Computed values

Within HSE06 on r2SCAN geometries, an O atom (bonded to 3 In; to 3 In and 1 Zn without the defect; 3.89 Å from the defect) at interstitial H (charge -1; as a hydroxyl; nearest metals Zn at 2.4 Å, Zn at 2.5 Å, Ga at 2.5 Å, Ga at 2.5 Å and In at 2.8 Å) in amorphous InGaZnO4 (remark: such values missed their lab check; a learned potential made the glass; metals trap two of the electrons, and in HSE06 such forms are almost never as stable as charge +1) is found to have a C_Q (e²qQ/h) of ¹⁷O of 4.36 MHz.
Within r2SCAN+rVV10, the band of the symmetric C-H stretch of CH3 bonded to Si (the lower in wavenumber of 2 such; one mode per cell) at the reacting site after the step O-H* + SiMe2(NMe2)2 → O-SiMe2(NMe2)* + HNMe2 on hydroxylated monoclinic HfO2(-111), with 2.3 terminal OH and 2.3 bridging OH per nm² (1.3 nm² cell) (remark: not checked against measurements; the product may have lower forms) is found to have a surface-normal component of the infrared intensity per cell of 0.0 km/mol.
Within r2SCAN+rVV10//rev-vdW-DF2, Mo(NH2)Cl adsorbed on Mo/N-terminated β-Mo2N(001) (remark: the same calculation in rev-vdW-DF2 missed its lab check; the program warned about an electronic state) is found to have a ΔE_f [Mo(s), HCl(g), NH3(g), H2(g) reference] of -2.25 eV.
The ligand transfer F* + Al(CH3)3 → CH3* + AlF(CH3)2, which hands CH3 to a top Al atom (originally bonded to 5 F) on α-AlF3(01-12) at its fivefold site (1.92 nm² cell) was studied in r2SCAN+rVV10 (remark: this method missed its lab check on barriers; a lower path may exist; no saddle was found), where its E_a from the adsorbed state equals 2.66 eV.
Within r2SCAN meta-GGA, the As(Si)-V(C) associate in 4H-silicon carbide (C(h) and Si(h) sites, M = 0 μB (q = +1) and 1 μB (q = 0)) (remark: this method missed its lab check) is found to have a transition level ε(+1/0) measured from the VBM of 1.63 eV and a transition level ε(+1/0) measured down from the CBM of 0.98 eV.
Cl at the Σ5 (310)[001] symmetric tilt grain boundary in bcc Mo (one solute atom per 0.78 nm²) was studied in RPBE (remark: only its sign in r2SCAN was checked against measurements), where its Rice-Wang change in work of separation per solute atom, solute left in its as-cleaved position (negative if embrittling) equals -4.47 eV.
An O atom (bonded to 4 Zn; 2.85 Å from the defect) at an O vacancy holding two H (charge 0; as two H on metals; the missing O was bonded to 2 Ga and 1 Zn; nearest metals Ga at 1.7 Å, Zn at 1.9 Å, Ga at 2.9 Å, Zn at 3.4 Å and Zn at 3.6 Å) in amorphous Ga-Zn oxide (Ga:Zn = 1:5) was studied in HSE06 on r2SCAN geometries (remark: such values missed their lab check; a learned potential made the glass; includes a lasting rearrangement of the glass), where its C_Q (e²qQ/h) of ¹⁷O equals 1.78 MHz.
a single water molecule incorporated molecularly or as two hydroxyl groups in amorphous indium gallium zinc oxide (In:Ga:Zn = 2:1:3) (Fermi level at the conduction band minimum, against water vapour) was studied in HSE06 (relaxed in HSE06) (remark: a learned potential made the glass; not checked against measurements, and a related check on crystals missed; without dispersion), where its standard deviation over sites beside voids of the formation energy (charge 0, as two hydroxyls) equals 0.32 eV and its standard deviation over sites beside voids of the formation energy (charge 0, as a whole molecule) equals 0.35 eV.
Within PBE0-D3(BJ), gaseous GeCl3(OAc) is found to have a molecular dipole moment of 2.43 D, an energy of the highest occupied molecular orbital of -8.63 eV, a theoretical H-L gap of 6.61 eV, a ZPE of 147.2 kJ mol⁻¹, a standard entropy S° at 298 K of 435 J/(mol K) and a harmonic wavenumber of the strongest infrared band of 1272 cm⁻¹.
Within HSE06-D3(BJ)//r2SCAN+rVV10, the etch step (*O)3Si(CH3) + HCl(g) → (*O)3SiCl + CH4(g) (HCl replacing CH3) on α-cristobalite SiO2(101) surface with 4.9 single silanols/nm² (in-plane cell area of 1.63 nm²) is found to have a theoretical electronic gap of the starting thin slab model, counting surface states of 7.57 eV, an E_HOMO − E_vac of the slab before reaction of -8.83 eV, a vacuum-referenced lowest unoccupied eigenvalue of the slab prior to the step of -1.27 eV, a theoretical E_g of the thin slab at the TS, surface states included of 6.02 eV, a theoretical E_LUMO − E_HOMO of the reacted thin slab (surface states counted, any gas product removed) of 7.47 eV and a highest occupied orbital energy ε_HOMO of the slab relative to E_vac (post-step, any volatile product removed) of -8.91 eV.
the polar o-phase of Hf0.5Zr0.5O2 (Pca2₁) ((111) film, ε_xx = ε_yy = +2%, single SQS cell (Hf16Zr16O64)) was studied in r2SCAN meta-GGA (remark: not checked against measurements), where its lattice parameter a equals 5.317 Å, its b-axis lattice parameter equals 5.093 Å and its unit-cell dimension along the c axis equals 5.110 Å.
Within rev-vdW-DF2//r2SCAN+rVV10, the etch step (*Si)2(*SiF)Si• + PF5(g) → (*Si)2(*SiF)SiF + PF4(g) (the dangling bond taking F from PF5) on Si(100)-(2×1), with one F on each dimer atom (1.18 nm² cell) (remark: not checked against measurements; includes a rearrangement after desorption; its electronic state is in doubt) is found to have an energy to desorb the gaseous product of -0.61 eV.
Within r2SCAN+rVV10, one Xe atom on free-standing graphene with a ten-atom hole (two fused rings) whose 8 rim atoms each carry one H (remark: r2SCAN+rVV10 missed its lab check on the few such cases measured) is found to have a permeation transition-state energy relative to the gas phase of 0.73 eV, a ΔE_ads in the physisorption well (negative when bound) of -0.185 eV and a permeation barrier from the physisorbed state of 0.91 eV.
the gas-phase reaction [Zr(NHMe)4]2 → 2 Zr(NHMe)4 was studied in r2SCAN-D4//PBE0-D3(BJ) (remark: not checked against measurements), where its dissociation enthalpy (T = 298 K) equals 146.4 kJ mol⁻¹.
Within rev-vdW-DF2, Hf(NEtMe)4 adsorbed on bare cubic TaN(100), distorted (non-dissociative adsorption, θ = 0.65 nm⁻²) (remark: the thin slab distorts; the surface is metastable, as it has a lower form) is found to have a shortest adsorbate–surface Hf–N distance of 2.11 Å.
Within HSE06 on r2SCAN geometries, Mg_Ga at a perfect a-type screw dislocation in the basal plane in hexagonal gallium nitride (GaN) (P63mc, #186) (Burgers vector 1/3⟨11-20⟩, line along ⟨11-20⟩, core structure: shuffle set, in the middle of a six-membered ring, one defect per 12.7 Å of line) (remark: the same calculation in r2SCAN missed its lab check in Si) is found to have a defect–dislocation binding energy for q = -1, positive for attraction of 0.71 eV.